DFT results

Task: estimate the DFT-HSE06 result for F in an interstitial position in LiNbO3-type TaLiO3 (remark: this charge state isn't settled).
Answer: distance from the F atom to its nearest neighbour, Li (charge +5) 1.98 Å